Calculated properties

r²SCAN predicts that Ag₉Zn in P4/m has an electronic density of states near the Fermi level (within about 0.2 eV) of 0.265 states/eV per atom.

optB86b-vdW predicts that MgSc₄Ir₂ in R3̄m has an electronic density of states near the Fermi level (within about 0.2 eV) of 0.872 states/eV per atom.

AM05 gives ZrRuCoIn in F4̄3m an electronic density of states near the Fermi level (within about 0.2 eV) of 0.188 states/eV per atom and a mean carrier speed at the Fermi energy of 3.336 10⁵ m/s.

r²SCAN gives ZrNb₂Ti₃Ge₂Si in Amm2 ((010) in-plane biaxial strain of +1.2%) an electronic density of states near the Fermi level (within about 0.2 eV) of 0.308 states/eV per atom, an energy difference ΔE with respect to the unstrained lattice of 4.208 meV atom⁻¹ and a mean biaxial stress (tension positive) of 3.415 GPa.

MS-PBEl gives Ni₃O₄ in Cmmm an electronic density of states near the Fermi level (within about 0.2 eV) of 0.817 states/eV per atom.

LDA gives Fe₆PtGe in P4/mmm an electronic density of states near the Fermi level (within about 0.2 eV) of 1.058 states/eV per atom, a spin polarisation of the electronic states near the Fermi level of -8.02 % and a max. atomic spin moment ms of 2.171 μ_B.

r²SCAN gives In2Ga3As2Bi3 in Imm2 (-1.5% biaxial strain in the (001) plane) an electronic density of states near the Fermi level (within about 0.2 eV) of 0.070 states/eV per atom, an energy difference ΔE with respect to the unstrained lattice of 3.324 meV atom⁻¹ and a mean biaxial stress (tension positive) of -1.119 GPa.

LDA predicts that MoReTe₄ in P6̄m2 (at 6 GPa) has an electronic density of states near the Fermi level (within about 0.2 eV) of 0.546 states/eV per atom.